{"formula": "tetragonal gallium(III) nitride", "sg": "P42/mnm, No. 136", "xc": "r2SCANh", "remark": "doubtful: it includes the strain energy of another functional's geometry", "ΔE relative to the WZ phase [meV atom⁻¹]": 56.93}
{"formula": "BeTe", "sg": "F-43m", "xc": "GFN1-xTB (tight binding)", "ΔE relative to the WZ phase [meV atom⁻¹]": -5.80}
{"formula": "NaCl-type beryllium sulphide", "xc": "RPA@r2SCAN", "ΔE relative to the WZ phase [meV atom⁻¹]": 608.0}
{"formula": "CsCl-type cadmium(II) oxide", "xc": "DFT-LDA", "remark": "doubtful: it includes the strain energy of another functional's geometry", "ΔE relative to the WZ phase [meV atom⁻¹]": 244.8}